Simulation summary

When RhLa2Sr (space group R3m, rhombohedral) is calculated with r2SCAN meta-GGA, the Fermi-level density of states is 0.56 per eV per atom.
We ran r2SCAN meta-GGA on MgCuAl3 (space group Pnma) and found that its Fermi-level density of states is 0.26 per eV per atom.
When TcScBa2O6 (space group C2/m, monoclinic) is calculated with r2SCAN meta-GGA, the Fermi-level density of states is 0.17 per eV per atom.
When AlMo3V2 (space group C2/m, monoclinic) is calculated with r2SCAN meta-GGA, the Fermi-level density of states is 0.72 per eV per atom.
We ran r2SCAN meta-GGA on Pd2Cu3Au (space group Cmmm) and found that its Fermi-level density of states is 0.24 per eV per atom.
When Zr2NiSe4 (space group C2/m, monoclinic) is calculated with r2SCAN meta-GGA, the Fermi-level density of states is 0.27 per eV per atom.
We ran r2SCAN meta-GGA on BaCaAgAu (space group Amm2) and found that its Fermi-level density of states is 0.66 per eV per atom.
When Ru3La2B5 (space group C2, monoclinic) is calculated with r2SCAN meta-GGA, the Fermi-level density of states is 0.45 per eV per atom.
When Ca2As (space group I4/mmm, tetragonal) is calculated with r2SCAN+rVV10, the Fermi-level density of states is 0.20 per eV per atom.
When InCr4GeC2 (space group P-6m2, hexagonal) is calculated with r2SCAN meta-GGA, the Fermi-level density of states is 0.46 per eV per atom.
When Y3GeS2 (space group Immm, orthorhombic) is calculated with r2SCAN meta-GGA, the Fermi-level density of states is 0.26 per eV per atom.
When Rh6WZr (space group P4/mmm, tetragonal) is calculated with r2SCAN meta-GGA, the Fermi-level density of states is 0.54 per eV per atom.